When the recoil ejection of TiCl from the surface of chlorinated rutile TiO2(110), with 2.6 terminal Cl and 2.6 bridging Cl per nm² (kick along the outward normal to the group TiCl as a whole, which has 5 Ti-O bonds to the surface and whose Ti lies 2.21 Å below the highest atom, 1.15 nm² cell at 0 K, one trajectory after a recoil of 23.34 eV) is calculated with r2SCAN molecular dynamics, the local moment μ(TiCl) (within atomic spheres, t = 71.56 fs) is 1.72 μB, the local moment μ(TiCl) (within atomic spheres, t = 88.51 fs) is 1.80 μB, the local moment μ(TiCl) (within atomic spheres, t = 110.74 fs) is 1.61 μB, the local moment μ(TiCl) (within atomic spheres, t = 132.77 fs) is 1.66 μB and the local moment μ(TiCl) (within atomic spheres, t = 159.53 fs) is 1.91 μB.